Calculated properties

At the GGA-PBEsol level, cubic ordered W0.75Mo0.25 in Pm-3n shows an enthalpy of formation of 0.11 eV/atom.
According to LDA, monoclinic S7SeSn2W2 in Pm (remark: doubtful: it includes the strain energy of another functional's geometry) has an enthalpy of formation of -0.44 eV/atom.
At the PET-MAD-S 1.6 (machine-learned potential) level, hexagonal Ge2SiTi3 in P6_3/mmc shows an enthalpy of formation of -0.50 eV/atom.
According to PET-MAD-S 1.6 (machine-learned potential), orthorhombic AsSbSeTe2 in Imm2 has an enthalpy of formation of 0.05 eV/atom.
According to PW91, rhombohedral Ga3In2PSb4 in R3m has an enthalpy of formation of -0.12 eV/atom.
According to optB88-vdW, cubic Ag2PtSn in F-43m (remark: doubtful: it includes the strain energy of another functional's geometry) has an enthalpy of formation of -0.06 eV/atom.
According to GGA-PBEsol, Mg2Cu3Ag in R-3m (remark: doubtful: it includes the strain energy of another functional's geometry) has an enthalpy of formation of -0.10 eV/atom.
According to LDA, cubic SeSn in F-43m has an enthalpy of formation of -0.07 eV/atom. In the lab, SeSn (Pnma) shows a formation enthalpy of -21.7 kcal/mol (298 K, hot-zone calorimetry).
According to PBE+SOC, monoclinic HfN3Ti2 in P2_1/m has an enthalpy of formation of -1.67 eV/atom.
According to GGA-PBEsol, tetragonal SiTa2 in I4/mcm has an enthalpy of formation of -0.60 eV/atom. Measurements on it find a formation enthalpy of -0.435 eV/atom (298 K).
According to MACE-MPA-0 (machine-learned potential), trigonal Bi3O6Sc in P-3m1 has an enthalpy of formation of -1.76 eV/atom.
At the BLYP level, rhombohedral Ag4AuCd2Pd in R-3m shows an enthalpy of formation of -0.09 eV/atom.